Simulation summary

Li6Ta7N14 (R-3), (3-1-24) surface by r²SCAN => surface energy per unit area 0.9 J m-2